Simulation summary

Q: What does the Bethe-Salpeter equation (on r²SCAN's bands) give for La$_3$Ti$_2$N$_5$I$_2$ in #139?
A: The energy of the first bright exciton relative to the lowest singlet exciton is 0.000 meV and the energy of the first non-dark singlet exciton relative to the lowest singlet is 0.000 meV.